First-principles data

* MgLaSn intermetallic [I4/mmm], (100) surface plane, thickness t = 4.5 Å: r2SCAN meta-GGA density of states within about 0.2 eV of the Fermi level 0.681 states/eV per atom
* Na₃BrI₂ [I4/mmm], (110) surface plane, thickness t = 9.4 Å: r2SCAN-L (remark: doubtful: it includes the strain energy of another functional's geometry) surface energy 0.1 J/m²
* K₄AgCl₅ (potassium silver chloride) [I4], (100) surface plane, thickness t = 9.5 Å: HSE06 hybrid DFT computed band gap 4.5 eV
* BaY₂O₂ (barium yttrium oxide) [I4/mmm]: DFT-LDA volume 26 Å³ per atom
* EuZn₂Sb₂ (europium zinc antimonide) [P3̄m1], Ga substitutional on Zn (Ga_{Zn}), -2% biaxial strain in the (0001) plane (indexed on the ordered cell), 1 in 12: HSE06 hybrid DFT density of states within about 0.4 eV of the Fermi level 0.129 states/eV per atom, spin polarisation near the Fermi level 24.09 %, net spin moment of the cell 42.34 μB, largest spin moment on one atom 6.935 μB
* GaAlN₂ (gallium aluminum nitride) [Pna2₁]: HSE06 hybrid DFT lattice constant a 5.443 Å, lattice constant b 6.281 Å, lattice constant c 5.085 Å, density 4.765 g/cm³, mean distance to the nearest neighbour 1.900 Å, shortest distance between two atoms 1.883 Å
* Hg₂ZnSeTe₂ [P3m1], neutral Se-on-Hg antisite (Se_{Hg}) (next to 4 Te), 24-atom supercell, referenced to the pure elements: r2SCAN meta-GGA defect formation energy 1.8 eV
* Cs2InCrI2Cl4 [I4/mmm]: HSE06 hybrid DFT density 3.794 g/cm³, mean distance to the nearest neighbour 2.827 Å, lattice constant a 7.755 Å, lattice constant c 12.06 Å, mean distance from Cl to its nearest neighbour 2.365 Å, mean distance from I to its nearest neighbour 2.778 Å
* trigonal Se [P3₁21], substitutional Mo atom (Mo_{Se}), 3.7% Mo doping: rVV10 (remark: doubtful: the moment doesn't fit the electron count, so bands are partly filled on this k-mesh) net spin moment of the cell 1 μB, largest spin moment on one atom 0.830 μB
* W2Cr2CN3 [P-6m2], B substituting for C, 1 in 4: HSE06 hybrid DFT substitution energy -0.7 eV
* LaRuPbSi (lanthanum ruthenium lead silicide) [P2₁/m]: PET-OMat-S (machine-learned potential) volume 23 Å³ per atom
* LuBiO4 [P2/c]: SevenNet-l3i5 (machine-learned potential) (remark: doubtful) shear modulus (Hill average) 23.02 GPa, Young's modulus (Hill average) 65.21 GPa, Poisson's ratio (Hill average) 0.416, longitudinal speed of sound in a polycrystal 4.089 km/s, transverse speed of sound in a polycrystal 1.547 km/s, elastic Debye temperature 222.9 K
* Ca₂Zn₆Si₃ (calcium zinc silicide) [P31m], neutral Zn-on-Ca antisite (Zn_{Ca}), calculated in a cell of 33 atoms: HSE06 hybrid DFT (remark: doubtful: the cell's symmetry or starting geometry may have kept it from a lower structure) density of states within about 0.4 eV of the Fermi level 0.194 states/eV per atom
* TaNiCu [P-6m2], (11-20) surface, 10.3 Å film: WC (remark: doubtful: it includes the strain energy of another functional's geometry) surface energy 2.9 J/m²
* AuAg₅Te₈ (gold silver telluride) [I4̄], neutral C in an interstitial position (Cᵢ), calculated in a cell of 28 atoms: HSE06 hybrid DFT computed widest gap near the Fermi level 0.605 eV, computed gap between filled and empty levels 0.605 eV
* MgHg₂SeTe₂ [Cm]: MS0 (remark: doubtful: the gap is so narrow that the bands may be inverted) mean electron mass 0.04 electron masses
* cassiterite (SnO₂), As substitutional on O (As_{O}), substituted fraction x = 1/16: PBEsol+SOC (remark: doubtful: the k-mesh, or the interpolation on it, may be too coarse) net spin moment of the cell 0.924 μB
* hcp Ru [P63/mmc], V substituting for Ru, 1 in 36: PET-MAD-S 1.6 (machine-learned potential) substitution energy -0.8 eV
* K₃FeO₂ (potassium iron oxide) [P4₁2₁2], N substitutional on O (N_{O}), substituted fraction x = 1/8: DFT (PBEsol) (remark: doubtful) computed widest gap near the Fermi level 0.297 eV, computed gap between filled and empty levels 0.000 eV
* Co3Cu4 [R-3m], Ni substituting for Co (site 2 of 2), 16.7% Ni: optB88-vdW density of states within about 0.4 eV of the Fermi level 0.912 states/eV per atom, spin polarisation near the Fermi level -52.00 %, net spin moment of the cell 7.491 μB, largest spin moment on one atom 1.566 μB
* Au₄AgCu₂ intermetallic [Pbam]: mBEEF density of states within about 0.4 eV of the Fermi level 0.304 states/eV per atom
* Y₂Pt₃AuAl₄ intermetallic [P4̄m2], neutral Au-on-Y antisite (Au_{Y}), 30-atom supercell, referenced to the pure elements: HSE06 hybrid DFT (remark: doubtful: it includes the strain energy of another functional's geometry) defect formation energy 3.3 eV
* YCrO₄F [C2/m], Br substitutional on O (Br_{O}) (site 1 of 3), substituted fraction x = 1/16: HSE06 hybrid DFT substitution energy 1.6 eV
* ScZnVO₄ (scandium zinc vanadium oxide) [Imma], neutral Sc-on-vanadium antisite (Sc_{V}), 28-atom supercell, referenced to the pure elements: AM05 (remark: doubtful: it includes the strain energy of another functional's geometry) defect formation energy -3.1 eV
* TiRhGe, (11-20) film, about 9 Å thick (on the ordered crystal's own axes), with Co for the outermost Rh: r2SCAN meta-GGA net moment 0.3 μB per atom
* Pd3Sb2 [Ibam], (010) surface, 16.3 Å film: DFT-LDA density of states within about 0.2 eV of the Fermi level 0.429 states/eV per atom
* Co₂GaGe (cobalt gallium germanide) [Fm3̄m], neutral missing Ga atom (v_{Ga}), calculated in a cell of 32 atoms: r2SCAN+rVV10 density of states within about 0.4 eV of the Fermi level 0.416 states/eV per atom, spin polarisation near the Fermi level 20.18 %, net spin moment of the cell 9.994 μB, largest spin moment on one atom 0.747 μB
* AuInSn intermetallic [F4̄3m], (110) surface plane, thickness t = 4.7 Å: HSE06 hybrid DFT computed band gap 0.0 eV
* Rb₂Ni₃S₄ (rubidium nickel sulfide) [Fmmm], (110) surface plane, thickness t = 7.5 Å: DFT (PBEsol) (remark: doubtful) work function 4.0 eV
* Pd₁₂In₃Sn intermetallic [P4/mmm], Cd substitutional on In (Cd_{In}) (site 1 of 2), substituted fraction x = 1/6: r2SCAN+D3(BJ)-ATM density of states within about 0.4 eV of the Fermi level 0.688 states/eV per atom
* Zr₂Ir₃PtSi₄ (zirconium iridium platinum silicide) [P4̄m2], neutral missing Zr atom (v_{Zr}), calculated in a cell of 30 atoms: HSE06 hybrid DFT density of states within about 0.4 eV of the Fermi level 0.319 states/eV per atom
* Ge3Si [P21/m], As substituting for Ge (site 4 of 6), 1 in 24: DFT-LDA (remark: doubtful: it includes the strain energy of another functional's geometry) substitution energy 0.4 eV